Calculated properties

Crystal	Space group	System	Functional	Remark	Result
amorphous InGaZnO4 surface with 6.9 OH groups per nm²	-	band of the wag of SiH2 bonded to N and O (mixed with the scissor of SiH2 bonded to N and O; one mode per cell) at the reacting site before the step O-SiH2(NEt2)* + H2O → O-SiH2(OH)* + HNEt2 (earlier: SiH2(NEt2)2 binds at O-H and loses NEt2 as HNEt2), 1.2 nm² cell	rev-vdW-DF2	not checked against measurements; one small patch, and a learned potential made the glass	I_IR per cell (E ⊥ surface) 0.3 km/mol
cubic yttria	-	F(O) center, net spin 1 μB at charge 0 and 0 μB at charge -1, in a metastable form at charge 0	HSE06	it has rearranged away from the named sites	trap level E_t − E_v (-/0) 4.69 eV; trap depth E_c − E_t (-/0) 0.97 eV
gas-phase dissociative ionization e⁻ + SbCl2(OiPr) → SbCl2⁺ + OiPr + 2 e⁻	-	-	B2GP-PLYP-D3(BJ)//ωB97X-D3(BJ)	not checked against measurements	0 K thermochemical threshold energy 11.56 eV
a free-standing (111) film of 6 cation layers cut from monoclinic (P21/c) Hf0.5Zr0.5O2	-	Hf and Zr in alternate planes, bare, doped with 1 Sr for Hf and 1 O vacancy per 49 Å² cell, dopants in the middle layers	PBEsol on r2SCAN+rVV10 geometries	not checked against measurements	solution energy with chemical potentials set by B1 SrO and m-HfO2 1.340 eV per Sr; absolute change in vacuum-level offset upon doping 0.32 eV
B1 magnesia	-	Al(i) center, charge +1, no free-carrier scattering, 1e20 defects/cm³	r2SCAN + T-matrix and Boltzmann transport	this method missed its lab check on dopants that give free carriers; the defect's scattering is probably a little low	κ_L (300 K, massless defect, IFC perturbation only) 29.9 W/mK
Ge at the (20-21)[1-210] symmetric tilt grain boundary of hcp Ru	-	one solute atom per 0.72 nm²	RPBE	the same calculation in r2SCAN missed its lab check	lowest segregation energy, referenced to a substitutional site in bulk Ru (negative values favour segregation) -0.59 eV
alpha-Al2O3	R-3c	As on Al's site, net spin 1 μB at charge -3 and 0 μB at charge -4, in a metastable form at charge -3	HSE06	one charge is never the lowest (negative U); an unsure charge correction	trap level E_t − E_v (4-/3-) 6.67 eV; trap depth E_c − E_t (4-/3-) 1.44 eV
Be1 Pd3	Cmcm, orthorhombic	-	TASK	not checked against measurements	combined area of the spin-up and spin-down Fermi surfaces 25.6 Å⁻²; v_F (Fermi-surface average) 7.88 ×10⁵ m/s; N(E_F) 0.270 states/(eV atom)
oxidative addition reaction CoCl2 + CH3OH → CoH(CH3O)Cl2 in the gas phase	-	-	transition-state theory with Eckart tunneling on PBE0-D3(BJ)//ωB97X-D3(BJ)	the same calculation in ωB97M-V missed its lab check on rates; needs a change of spin, so may be far slower; may be far slower at low pressure; a path in another spin may be far faster	log10 of the high-pressure-limit rate constant (cm³ molecule⁻¹ s⁻¹) at 100 °C for the doublet pathway -48.2; log10 of the high-pressure-limit rate constant (cm³ molecule⁻¹ s⁻¹) at 200 °C for the doublet pathway -40.8; log10 of the high-pressure-limit rate constant (cm³ molecule⁻¹ s⁻¹) at 300 °C for the doublet pathway -36.0; log10 of the high-pressure-limit rate constant (cm³ molecule⁻¹ s⁻¹) at 400 °C for the doublet pathway -32.5
V_O in a-In-Sn-O (In:Sn = 9:1)	-	-	DD-PBE0	a learned potential made the glass; not checked against measurements; some of its traps are shallow in r2SCAN, and may ionise in a larger cell; leaves out sites that trap nothing; at some sites another trap is over 1 eV lower	standard deviation of the ε(+2/0) transition level across defect sites 0.49 eV; σ of ε(+2/0) over sites, after any downhill hop at each charge 0.44 eV; site-to-site spread (SD) of the +2/0 CTL, both charge states held at one site 0.45 eV
ZnF2(110) surface	-	ligand transfer F* + SiHCl(CH3)2 → H* + SiFCl(CH3)2, which hands H to a top Zn atom (originally bonded to 5 F), 1.65 nm² cell	r2SCAN+rVV10	-	Bader charge of the reacting Zn atom in the activated complex 1.26 e; Bader charge of the reacting F atom in the activated complex -0.88 e; Bader charge of the reacting Si atom in the activated complex 2.96 e; Bader charge of the reacting H atom in the activated complex -0.41 e
amorphous HfO2 with 6.7 OH per nm², then modified (OH replaced by Br: 3.3 per nm²)	-	recoil ejection of Hf from the surface, kick along the outward normal to the Hf atom, which has 5 Hf-O and 2 Hf-Br bonds to the surface and lies 3.55 Å below the highest atom, 1.19 nm² cell at 0 K, one trajectory after a recoil of 22.43 eV, the departing fragment being the kicked atoms with any ligands that hung on them, less any that have broken away	r2SCAN molecular dynamics	may be off, as the trajectory didn't conserve energy well; a learned potential made the glass	fragment rise at 98.22 fs 3.51 Å; fragment rise at 122.08 fs 4.00 Å; fragment rise at 154.51 fs 4.50 Å; fragment rise at 201.05 fs 5.00 Å; fragment rise at 253.46 fs 5.50 Å; fragment rise at 296.09 fs 6.01 Å
gaseous TaClBr	-	name: bromochlorotantalum	binary-encounter-Bethe (BEB) theory on G0W0 levels//ωB97X-D3(BJ)	not checked against measurements; a ground state's spin is unsure	electron-impact total ionization cross section (TICS) at 70 eV 13.4 Å²; electron-impact total ionization cross section (TICS) at 100 eV 12.5 Å²; electron-impact total ionization cross section (TICS) at 200 eV 9.47 Å²; electron-impact total ionization cross section (TICS) at 500 eV 5.36 Å²; electron-impact total ionization cross section (TICS) at 1000 eV 3.20 Å²
V_O + 2H defect close to the orthorhombic Hf0.5Zr0.5O2(100)/amorphous SiO2 interface	-	1.8 Å into the orthorhombic Hf0.5Zr0.5O2 from interface 1	HSE06	one site in one model; the passivant doesn't stay bonded at the defect; the defect moves or rebonds away from this site	M_tot (spin) for charge state +4 0.00 Bohr magnetons
RuTi	Pm-3m	Ni on Ti's site	r²SCAN	not checked against measurements	dissolution energy of Ni with elemental bulk Ni and Ti as reference states 2.26 eV
zinc-blende gallium(III) arsenide	-	V(Ga)–Sn(Ga), net spin 1 μB at charge -1 and 0 μB at charge -2	DD-r2SCAN	-	trap level E_t − E_v (2-/-) 0.53 eV; trap depth E_c − E_t (2-/-) 0.81 eV
indium(III) phosphide (InP)	F-43m, cubic	Ni_In at the P core of the perfect 60° dislocation, Burgers vector 1/2⟨110⟩, line along ⟨110⟩, glide plane (111), core structure: glide set, with a 5/7 ring and a single period, one defect per 16.7 Å of line	HSE06 on r2SCAN geometries	the same calculation in r2SCAN missed its lab check in Si; includes the potential of a charged line, which depends on the cell	binding energy to the dislocation, positive if they attract, Fermi level 63% of the way up the gap, charge +1 at the core and -1 in the bulk 0.94 eV; binding energy to the dislocation in charge state -1 (positive = attractive) 0.20 eV
CH2F2 on the (100) surface of rhodium	-	-	detailed balance with unit sticking on r2SCAN+rVV10//rev-vdW-DF2	the same calculation in rev-vdW-DF2 missed its lab check on binding energies	log10 of the desorption rate constant in s⁻¹ at 200 °C 11.6; log10 of the desorption rate constant in s⁻¹ at 300 °C 12.0; log10 of the desorption rate constant in s⁻¹ at 400 °C 12.3
gaseous Ru(cyclo[C(CH2)CHCHCHCH])(MeCp)	-	-	ωB97M-V//ωB97X-D3(BJ)	-	lowest-energy spin multiplicity 2
Ge dangling bond with three Ge back-bonds in the near-interface region of Ge(001) covered by HfO2	-	0.7 Å into the Ge from interface 2, the lower (001) face of Ge against HfO2, total charge 0, reaction: among the atoms of Ge• + HCl, a step that breaks Ge-Ge, Hf-O and O-H and forms Ge-H and Hf-Cl	r²SCAN	one path at one site in one model; the end is hardly a minimum; the products have a lower arrangement; not checked against measurements	formation energy of the final state from the neutral dangling bond and gas-phase HCl 0.47 eV
initially bare Co(0001), after adsorbing 14.3 Cl per nm²	-	removal of one surface atom as CoCl3(g), 0.63 nm² cell	r2SCAN+rVV10	not checked against measurements; a rebuilt layer, which a real surface needn't reach; an upper bound	removal energy at the easiest site found, with any ligands taken from the surface 1.29 eV
OH/H-terminated Si(100)-(2×1) (one of each per dimer, all OH on the same side of the dimer row)	-	surface Si atom (bonded to H, O and 2 Si; 1.4 Å below the adsorbate-free surface's top heavy atom; one of 2 alike) beside reacted GeCl4 (split into Cl3Ge (on Si) and Cl (on Si)), coverage 0.85 per nm²	HSE06 ΔSCF on r2SCAN+rVV10 geometries	its lab check passed, but had no case like this; the surface is metastable, as it has a lower form; includes a rearrangement of the slab; other products may be lower	BE(Si 2p3/2) relative to E_vac of the surface prior to adsorption (single-line experimental calibration) 104.82 eV; XPS chemical shift of Si 2p3/2 from the substrate component 1.13 eV
N vacancy near the SiO2/polar-Al0.25Ga0.75N interfaces	-	5.8 Å into the Al0.25Ga0.75N from interface 2, the N face, (000-1), of Al0.25Ga0.75N against SiO2, at a site bonded to 2 Al + 2 Ga	HISS	one site in one model; includes a wider rearrangement of the stack; the same calculation in HSE06 missed its lab check	+1/0 trap level above the Al0.25Ga0.75N valence band edge 3.85 eV; 0/-1 trap level above the Al0.25Ga0.75N valence band edge 3.97 eV
F-substituted H/4H-SiC(000-1) (one H atop each outermost C, 12.2 H per nm² replaced)	-	removal of one surface atom as SiF(g), 0.98 nm² cell	RPBE//r2SCAN+rVV10	not checked against measurements; a rebuilt layer, which a real surface needn't reach; an upper bound; on the hexagonally stacked one of this polytype's two terraces	removal energy at the easiest site found, with any ligands taken from the surface 6.28 eV
Sb at the Σ9 (221)[1-10] symmetric tilt grain boundary in bcc Mo	-	substituting on the most compressed Mo site, one solute atom per 0.89 nm²	r²SCAN	this method missed its lab check	energy change on moving the solute from a substitutional site in bulk Mo to the segregation site -0.59 eV
an O vacancy holding one H in amorphous In-Sn-Zn oxide (In:Sn:Zn = 1:1:1)	-	mean over sites, Fermi level at the conduction band minimum, against ½O2 and ½H2	r²SCAN	a learned potential made the glass; not checked against measurements; some of its traps are shallow in r2SCAN, and may ionise in a larger cell; at some sites another trap is over 1 eV lower	formation energy in charge state -1 5.08 eV
zinc-blende gallium antimonide	F-43m, cubic	Ga(Sb) center, in its lowest form at each charge	HSE06	the spin is unsure; not checked against measurements	lowest principal elastic dipole moment at charge 0 (positive sign: defect expands the lattice) -4.6 eV; middle principal value of the elastic dipole tensor P_ij at q = 0 (positive = expands the crystal) 2.0 eV; P_1 in the 0 charge state (elastic dipole principal values ordered P_1 ≥ P_2 ≥ P_3, positive for dilatation of the crystal) 2.0 eV
Al3 Hf1	I4/mmm, tetragonal	freestanding 2.35-nm-thick (112)-oriented thin film, D022 structure, 10 atomic layers, 300 K, current along [11-1], by projection on atomic spheres	r²SCAN	-	fraction of the ballistic conductance carried by layer 1 from the top (Al/Hf) 16.0 %; fraction of the ballistic conductance carried by layer 2 from the top (Al/Hf) 8.4 %; fraction of the ballistic conductance carried by layer 3 from the top (Al/Hf) 8.1 %; fraction of the ballistic conductance carried by layer 4 from the top (Al/Hf) 8.6 %; fraction of the ballistic conductance carried by layer 5 from the top (Al/Hf) 8.9 %
single Cu adatom on the Ta(110) surface whose outermost layer is one-quarter Ge	-	-	r2SCAN+rVV10	this method missed its lab check on metal adatoms; a lower site may have been missed; the clean slab's structure differs between functionals; the added element's arrangement is assumed; one such structure, met by chance	adsorption energy from the free atom, once it has entered or rearranged the surface -4.007 eV
gaseous SiMe2(iPr)	-	name: isopropyldimethylsilicon	binary-encounter-Bethe (BEB) theory on G0W0 levels//ωB97X-D3(BJ)	this method missed its lab check	peak total electron-impact ionisation cross-section 19.5 Å²
N on O's site near the interface of amorphous Al2O3 on amorphous InGa3Zn2O8	-	2.5 Å into the amorphous InGa3Zn2O8 from interface 1, at a site bonded to 2 Ga + 2 Zn	HSE06	one site in one model	M_tot (spin) for charge state +4 1 Bohr magnetons; shortest bond length of the N atom, to O, charge state +4 1.292 Å; net atomic charge on the N atom from IAO population analysis, charge state +4 -0.01 e; peak single-atom spin from Hirshfeld population analysis, on N, in the +4 charge state 0.56 Bohr magnetons
gaseous V(NCO)4	-	name: tetrakis(isocyanato)vanadium	binary-encounter-Bethe (BEB) theory on G0W0 levels//ωB97X-D3(BJ)	not checked against measurements	peak total electron-impact ionisation cross-section 21.5 Å²; energy of the electron-impact ionisation cross-section maximum 92 eV